Calculated properties

When PdSiSe3 [C2/m] (+2% uniaxial strain along [100]) is calculated with HSE, the calculated minimum vertical band gap is 2.142 eV.
When LaAgAuGa2 [P4/nmm] is calculated with MACE-MPA-0 (machine-learned potential), the volume per atom is 21.8 Å3/atom.
When GeBi2Sb2Te7 [P-3m1] is calculated with rVV10, the E_f is -0.16 eV/atom.
We ran r²SCAN on Ni₂Ag₃ [Immm, No. 71] (same cell size and shape as Ni₂Cu₃) and found that its K0 is 495 GPa.
When Mg3ZnAl2P2N8 [P1] is calculated with GGA-PBEsol (remark: without LO-TO splitting), the ω_max(Γ) is 936 cm-1.
We ran HSE12 on IrCo₆Ag₅ [Cmmm, No. 65] and found that its calculated band-gap energy is 0.00 eV.
When Ba₂VO₃H [Immm, No. 71] (at 3 gigapascals) is calculated with GGA-PBEsol (remark: doubtful: it relaxed to a cell whose proportions differ from the given one's by over 8%), the calculated band-gap energy is 0.18 eV.
When C₂₀H₈N₂S₄ [P2₁, No. 4] (at 6 gigapascals) is calculated with PET-OMAD-S+D3(BJ) (machine-learned potential) (remark: without LO-TO splitting), the ω_max(Γ) is 3200 cm-1.